{"formula": "CoFe", "case": "(110) slab, about 12 Å thick", "xc": "DFT (PBE)", "density of states within about 0.2 eV of the Fermi level [states/eV per atom]": 0.653, "spin polarisation near the Fermi level [%]": -50.57, "largest spin moment on one atom [μB]": 2.800}
{"formula": "B2 ScRu", "sg": "Pm-3m", "case": "(110) surface, 9.0 Å film", "xc": "DFT (PBE)", "density of states within about 0.2 eV of the Fermi level [states/eV per atom]": 0.969}
{"formula": "Ni2Ga3", "sg": "P-3m1, trigonal", "xc": "r2SCAN meta-GGA", "density of states within about 0.2 eV of the Fermi level [states/eV per atom]": 0.265}
{"formula": "hcp Y", "sg": "P63/mmc, hexagonal", "case": "(10-10) surface, 18.7 Å film", "xc": "r²SCAN+rVV10", "density of states within about 0.2 eV of the Fermi level [states/eV per atom]": 1.772}
{"formula": "Ti2CN", "sg": "P4/mmm, tetragonal", "case": "(110) surface, 6.4 Å film", "xc": "DFT-LDA", "density of states within about 0.2 eV of the Fermi level [states/eV per atom]": 0.312}
{"formula": "TiTaRu2", "sg": "P4/mmm, tetragonal", "case": "(110) surface, 6.5 Å film", "xc": "DFT-LDA", "remark": "doubtful", "density of states within about 0.2 eV of the Fermi level [states/eV per atom]": 0.794}
{"formula": "ZrTaC2", "sg": "R-3m, rhombohedral", "xc": "DFT (PBE)", "density of states within about 0.2 eV of the Fermi level [states/eV per atom]": 0.279, "mean Fermi velocity [10⁵ m/s]": 7.403}
{"formula": "Ti2GeSi3", "sg": "C2", "case": "(100) surface, 8.5 Å film", "xc": "DFT (PBE)", "density of states within about 0.2 eV of the Fermi level [states/eV per atom]": 0.486}
{"formula": "AgIn", "sg": "C2/m, monoclinic", "case": "(100) surface, 9.8 Å film", "xc": "vdW-DF-C09", "remark": "doubtful", "density of states within about 0.2 eV of the Fermi level [states/eV per atom]": 0.330}
{"formula": "MnP-type NiSi", "sg": "Pnma", "case": "(001) surface, 8.4 Å film", "xc": "DFT (PBEsol)", "density of states within about 0.2 eV of the Fermi level [states/eV per atom]": 0.526}
{"formula": "Mg2AgSn2", "sg": "I41/amd, tetragonal", "case": "(001) surface, 15.7 Å film", "xc": "DFT (PBEsol)", "density of states within about 0.2 eV of the Fermi level [states/eV per atom]": 0.388}
{"formula": "VOClBr", "sg": "Imm2, orthorhombic", "case": "2D slab, 3 layers", "xc": "vdW-DF-C09", "density of states within about 0.2 eV of the Fermi level [states/eV per atom]": 0.439, "spin polarisation near the Fermi level [%]": 99.87, "largest spin moment on one atom [μB]": 1.122}
{"formula": "4H-Ag", "sg": "P63/mmc, hexagonal", "case": "(0001) surface, 16.3 Å film", "xc": "DFT (PBE)", "density of states within about 0.2 eV of the Fermi level [states/eV per atom]": 0.290}
{"formula": "NaPb3", "sg": "Pm-3m", "case": "(111) surface, 14.0 Å film", "xc": "r2SCAN meta-GGA", "density of states within about 0.2 eV of the Fermi level [states/eV per atom]": 0.387}
{"formula": "ordered Ta0.5Nb0.5N", "sg": "P-6m2, hexagonal", "xc": "DFT (PBE)", "density of states within about 0.2 eV of the Fermi level [states/eV per atom]": 0.194, "mean Fermi velocity [10⁵ m/s]": 4.283, "shear modulus (Hill average) [GPa]": 211.8, "Young's modulus (Hill average) [GPa]": 523.2, "elastic constant C11 [GPa]": 620.1, "elastic constant C12 [GPa]": 208.2}
{"formula": "Cr2GaC MAX phase", "sg": "P63/mmc", "case": "(11-20) surface, 4.3 Å film", "xc": "DFT (PBEsol)", "remark": "doubtful", "density of states within about 0.2 eV of the Fermi level [states/eV per atom]": 1.208}
{"formula": "MoRu3", "sg": "P63/mmc, hexagonal", "case": "(0001) surface, 10.7 Å film", "xc": "r2SCAN meta-GGA", "density of states within about 0.2 eV of the Fermi level [states/eV per atom]": 0.887}
{"formula": "CoNiCu", "sg": "P3m1, trigonal", "case": "(11-20) surface, 3.7 Å film", "xc": "DFT (PBEsol)", "density of states within about 0.2 eV of the Fermi level [states/eV per atom]": 1.308, "spin polarisation near the Fermi level [%]": -73.96, "largest spin moment on one atom [μB]": 1.891}
{"formula": "ordered NiGe0.5Si0.5", "sg": "Pmc21, orthorhombic", "case": "(010) surface, 16.9 Å film", "xc": "r²SCAN+rVV10", "density of states within about 0.2 eV of the Fermi level [states/eV per atom]": 0.407}
{"formula": "dhcp Pd", "sg": "P63/mmc", "case": "(10-10) surface, 4.7 Å film", "xc": "rSCAN", "density of states within about 0.2 eV of the Fermi level [states/eV per atom]": 1.625}
{"formula": "ZrTe2", "sg": "P-3m1, trigonal", "case": "2D slab, 2 layers", "xc": "DFT-LDA", "density of states within about 0.2 eV of the Fermi level [states/eV per atom]": 0.312}
{"formula": "Ge2SiC", "sg": "R3m, rhombohedral", "xc": "r2SCAN meta-GGA", "density of states within about 0.2 eV of the Fermi level [states/eV per atom]": 0.105}
{"formula": "CdO", "sg": "Fm-3m, cubic", "case": "(001) surface, 4.8 Å film", "xc": "DFT (PBE)", "density of states within about 0.2 eV of the Fermi level [states/eV per atom]": 0.073}
{"formula": "TiMo3CN", "sg": "Imm2, orthorhombic", "case": "(010) surface, 8.5 Å film", "xc": "DFT (PBEsol)", "density of states within about 0.2 eV of the Fermi level [states/eV per atom]": 0.701}